Computed values

RPBE ΔSCF on r2SCAN+rVV10 geometries run on bare Cu(111), surface Cu atom (bonded to 9 Cu, and to C of the adsorbate; level with the adsorbate-free surface's top heavy atom; one of 3 alike) beside reacted W(CO)6 (split into C5O5W (on Cu) and CO (on Cu)), coverage 1.14 per nm² (remark: its lab check passed, but had no case like this; other products may be lower) finished: core-level Cu 2p3/2 binding energy (from the Fermi level, calibrated to one measured line) = 933.01 eV, core-level Cu 2p3/2 binding-energy shift (relative to the substrate's own line) = 0.20 eV